Within rev-vdW-DF2, AsN in Cmc21 is found to have an incompressibility of 40 GPa.